Calculated properties

crystal  space group  functional  result
ordered Cd0.6Zn0.1Hg0.3Se0.2Te0.8  C2  r²SCAN  mean distance from Hg to its 4 nearest neighbours 2.840 Å; mean distance from Zn to its 4 nearest neighbours 2.661 Å
Cd3HgZn2Te6  P1  PBEsol  mean distance from Hg to its 4 nearest neighbours 2.816 Å
PbHg2Zn3Se6  Cm  PBE  mean distance from Hg to its 4 nearest neighbours 2.798 Å